r2SCAN run on YAsS (Pnma) finished: crystal elongation from the Wulff construction = 1.09, flatness of the Wulff construction = 1.23, Wulff area ratio A_{hkl}/A_total for the dominant form = 49 %, area-averaged γ of the equilibrium crystal shape (ECS) = 0.71 J m⁻², nanoparticle formation energy (size 5 nm) = -1.676 eV atom⁻¹, sphericity of the Wulff shape = 0.90
r2SCAN run on Re2La2O (Fd-3m, #227) finished: mean atomic volume = 19.4 Å³/atom
r2SCAN run on Nb5Ti14O4N17 (P-1, #2) finished: B_0 = 254 GPa
r2SCAN+rVV10 run on K2Se3S22 (C2, #5) finished: magnetization M = 0.00 μ_B/atom
r2SCAN run on Cr2Te4O11 (P2_1, #4), (101) surface plane finished: IP = 5.10 eV
HSE06 run on Sb2Te3 (P-3c1) finished: calculated min. direct gap = 0.75 eV
HSE06 with spin-orbit coupling where it matters, over all directions run on Ba3SiO (Pnma, #62), carriers: electrons finished: CBM effective mass = 0.40 mₑ
HSE06 run on ordered GaSb0.1P0.9 (Cm, #8) finished: calculated energy band gap = 1.34 eV
r2SCAN run on Ga2Hg5Se8 (I-4m2, #119), (110) surface plane finished: surface energy σ = 0.26 J m⁻²
r2SCAN run on Be3W2Si (P6_3/mmc, #194), H_i center finished: E_b of one added H atom = -1.35 eV, lattice volume expansion due to a single hydrogen interstitial = 2.7 Å3, change in total magnetic moment of the cell on adding one H atom = 0.00 Bohr magnetons
r2SCAN run on Sn3Ba8Sb4O24 (Cmmm, #65) finished: mean atomic volume = 14.4 Å³/atom
PBEsol run on VCuRb2Te2Se2 (C2/c, #15) finished: mean atomic volume = 31.4 Å³/atom
r2SCAN+U+rVV10 run on Ti5Cu2O12 (P2_1/c, #14) finished: mean atomic volume = 10.2 Å³/atom
r2SCAN+U (on a learned potential's structures, which DFT didn't relax again where its forces were small, with any size correction from that potential's own relaxations) run on layered Li2MnO3 (C2/m), ion: H, by: interstitial, directions: 1 finished: lowest energy barrier for long-range migration of interstitial H = 0.41 eV
r2SCAN run on Ga7Zn3Ge3N13 (P6_3, #173) finished: mass per unit volume = 6.07 g cm⁻³, energy relative to competing phases = 37 meV atom⁻¹, atomization energy per atom = 4.25 eV atom⁻¹
r2SCAN+rVV10 run on PtTe (P4_2/mmc, #131) finished: magnetization M = 0.00 μ_B/atom
r2SCAN run on Sc5Pd4Pt5ZnSn4 (R3m), (11-23) surface finished: surface energy σ = 1.26 J m⁻²
r2SCAN run on Lu2Si2O7 (P41212) finished: heat of formation = -3.48 eV atom⁻¹
PBEsol run on Mg26LiSe26I (F-43m, #216) finished: B_0 = 45 GPa
r2SCAN+rVV10 run on WTaSrBaO3N3 (Cc, #9) finished: heat of formation = -2.12 eV atom⁻¹
learned potential, on a structure that it relaxed and DFT didn't run on Mo19Si5B16 (P-4m2), (001) surface finished: machine-learning force field (MLFF) adsorption energy ΔE_ads of O at a geometry relaxed only with the MLFF = -0.52 eV
r2SCAN run on Sn2CoGe (Cmce, #64) finished: magnetization M = 0.00 μ_B/atom
r2SCAN run on Be2Zn25S26 (Imm2, #44), neutral v_Zn center, Zn-rich conditions finished: ΔE_f = 0.55 eV
r2SCAN+rVV10 run on CuSr2SiI (P6_3/mmc, #194) finished: shear modulus of elasticity = 27 GPa, tensile modulus = 66 GPa
the study of a defect (r2SCAN+rVV10, against HSE06's band edges) run on Be5Cu9AgSi5Te20 (I-4, #82), H_i center finished: defect formation energy E_f (E_F at midgap, most favorable chemical potentials) = 1.37 eV
r2SCAN run on TaMgN2 (R-3m, #166), (10-14) surface plane finished: surface energy σ = 1.14 J m⁻²
r2SCAN run on Hf4Sc3N8 (C2/m, #12) finished: mass per unit volume = 8.77 g cm⁻³, energy relative to competing phases = 79 meV atom⁻¹, atomization energy per atom = 7.02 eV atom⁻¹, density of states at the Fermi energy = 0.11 per eV per atom
r2SCAN run on Pd3S (Cmcm, #63), (001) surface plane, slab: large finished: r²SCAN adsorption energy of OH = -0.02 eV
HSE06+D3 run on Ge7Se12Cl4 (P-4, #81) finished: magnetization M = 0.00 μ_B/atom
r2SCAN run on Li2Mo3S4 (P1), neutral S vacancy, S-rich finished: ΔE_f = 3.89 eV
r2SCAN run on Zr7Li8N12 (C2/m, #12) finished: mass per unit volume = 4.89 g cm⁻³, energy relative to competing phases = 21 meV atom⁻¹, atomization energy per atom = 5.54 eV atom⁻¹
r2SCAN run on AlZnAsTe (Pmn2_1, #31) finished: heat of formation = -0.55 eV atom⁻¹